When La<sub>2</sub>Sc<sub>2</sub>In<sub>2</sub>O (space group I4/mmm) is calculated with r2SCAN, the density of states within about 0.4 eV of the Fermi level is 0.561 states/eV per atom.